Calculated properties

Formula	Symmetry	Case	experiment	Theory	Remark	Result
(111)-oriented C49-TiSi2 surface	-	-	TiSi2 (Fddd): work function 3.95 eV	r2SCAN+rVV10	-	work function 4.37 eV
Ba3Ru2O10	P-1	-	-	HSE06	-	calculated band-gap energy 1.67 eV
CuNb2Hf	C2/m	-	-	r2SCAN, harmonic	-	r2SCAN frequency of the lowest optical mode at Γ (negative values denote imaginary frequencies) 37 cm-1; max. phonon frequency at q = 0 (r2SCAN, without NAC) 216 cm-1; r2SCAN frequency of the softest cell-doubling mode (imaginary shown as negative) 3 cm-1; softest unstable phonon frequency calculated with the r2SCAN functional (negative, or 0 if there is none) 0 cm-1; highest frequency in the r²SCAN phonon dispersion 216 cm-1; mode-averaged phonon frequency ω_avg from the r2SCAN meta-GGA 137 cm-1
Sr2RuPbC24H24Cl8	P-1	-	-	r2SCAN+rVV10	-	bulk modulus 46 GPa
(02-21)-oriented Zr3Li2N4 surface	R-3m	-	-	r²SCAN	-	surface energy per unit area 1.35 J/m²
AlTiB2O6	P2/c	-	-	r2SCAN+U	-	shear modulus G 107 GPa; E-modulus 273 GPa
WMoSi2P6	P-3m1	-	-	rev-vdW-DF2	-	ρ 4.84 g cm⁻³; E_compound − E_competing phases 29 meV atom⁻¹
Ti2FeLiO6	R3	-	-	r2SCAN+U	-	largest local moment 3.94 μ_B; magnetization 0.00 T; min(E_non-FM) − EFM -2 meV per magnetic atom
Po2Te3	P3121	-	-	GGA-PBEsol	-	bulk modulus 38 GPa
ZnTeO4	P2/c	-	-	r²SCAN	-	cell volume per atom 11.2 A^3/atom
Ta5W4B2	Pmmn	(110) surface	-	r²SCAN	-	surface energy per unit area 3.22 J/m²
In3AsP2	Imm2	wavelength: 670, thickness: 2000, diameter: 20, bias: 3, gap: HSE06, bands: semilocal, electron mobility: 15000	-	HSE06, with r2SCAN's spin-orbit correction	with an input set by hand	calculated bandgap of the photodiode absorber 0.93 eV
Ni3H2Se	P4/nmm	-	-	GGA-PBEsol	-	cell volume per atom 9.8 A^3/atom
HfVF6	Fm-3m	-	-	PBE0	-	calculated smallest direct gap 4.87 eV; ρ 4.20 g cm⁻³
V2TiC3	I4/mmm	-	-	r²SCAN	-	ρ 5.54 g cm⁻³; energy of cohesion 6.81 eV atom⁻¹; electronic density of states at the Fermi level N(EF) 0.473 per eV per atom
SrFe2OS2	Pmmn	-	-	r²SCAN	-	phonon mean free path at 50% cumulative lattice thermal conductivity at 300 K (BTE, r2SCAN) 32.7 nm; four-phonon (4ph) share of scattering among the phonons responsible for heat transport at 300 K from the Peierls–Boltzmann equation in r2SCAN 8.6 %